{"compound": "Tl2MgGeS4", "space_group": "I-42m, #121", "method": "PBEsol", "mean atomic volume [Å³ per atom]": 23.4}
{"compound": "GaAl2B2N5", "space_group": "R3m, #160", "system": "(0001)-plane biaxial strain: -2.25%", "method": "PBEsol", "lowest zone-center optical phonon frequency (negative if imaginary) [cm-1]": 112.7, "direction-averaged lattice contribution to the thermal conductivity at 300 K [W/m·K]": 29.03, "κL perpendicular to c at 300 K [W/m·K]": 33.71, "mean phonon thermal conductivity κph at 300 K, excluding phonon-isotope scattering [W/m·K]": 29.60}
{"compound": "HfTiNbAu", "space_group": "P4mm", "method": "PBEsol", "unit-cell parameter a [Å]": 3.320, "c [Å]": 6.456, "density [g cm⁻³]": 12.05, "nearest-neighbor distance averaged over all atoms [Å]": 2.816}
{"compound": "GaBN2", "space_group": "P-4m2", "method": "HSE06", "maximum phonon frequency at Γ (simulation cell) [cm-1]": 966.1}
{"compound": "ordered Sn0.5Ge0.25Si0.25", "space_group": "Cm, #8", "method": "rSCAN", "remark": "doubtful", "average Fermi velocity [10⁵ m/s]": 8.850}
{"compound": "K2HfH6", "space_group": "P-62m", "system": "+1% biaxial strain in the (0001) plane", "method": "r²SCAN", "total (electronic + ionic) dielectric constant": 7.0}
{"compound": "HfAuAl", "space_group": "P63/mmc, #194", "method": "SCAN", "remark": "doubtful: it includes the strain energy of another functional's geometry", "energy relative to the F-43m phase [meV atom⁻¹]": 55.13}
{"compound": "BaMg", "space_group": "Pm-3m", "method": "PBEsol", "remark": "without LO-TO splitting", "highest optical phonon frequency at Γ [cm-1]": 158}